Computed values

[r2SCAN meta-GGA] LiAsSeS (Pm, #6): hole effective mass mh* at 2° from the (100) normal = 0.16 m_0, hole effective mass along the b axis = 0.29 m_0, hole effective mass at 2° from the c axis = 13 m_0
[r2SCAN meta-GGA] calcium pyroborate (Ca2B2O5) (P2_12_12_1, #19): hole effective mass along the b axis = 5.0 m_0, hole effective mass along the a axis = 9.2 m_0, mh* along c = 26 m_0